| Compound | Space group | Case | Functional | Remark | Conduction-band effective mass [m0] | expt. |
|---|---|---|---|---|---|---|
| monoclinic Zn$_{3}$Cd$_{5}$S$_{8}$ | Pm | - | DFT-r2SCAN | - | 0.17 | - |
| M-Nb2O5 | I4/mmm | -2% uniaxial strain along [110] | r2SCAN+SOC | - | 0.54 | Nb2O5 (α): electron mass 4 m_e (oxygen-deficient, n-type, Seebeck effect) |
| Pt5O8 | F-43m | - | MVS | doubtful: the gap is so narrow that the bands may be inverted | 1.18 | - |
| Sr2BiTaO6 | Fm-3m | - | DFT-PBEsol | - | 0.57 | - |
| trigonal Sn$_{4}$TeS$_{7}$ | P3m1 | -1.5% (0001) biaxial strain | r2SCAN+D3(BJ) | - | 0.44 | - |
| monoclinic MgAg$_{2}$SiSSe$_{3}$ | Cm | - | DFT-PBEsol | - | 0.14 | - |
| rhombohedral Al$_{7}$P$_{2}$BiSb$_{4}$ | R3m | - | DFT-r2SCAN | doubtful: the gap is so narrow that the bands may be inverted | 0.14 | - |
| monoclinic CaNbVO$_{6}$ | Cm | - | r2SCAN+rVV10 | doubtful | 2.52 | - |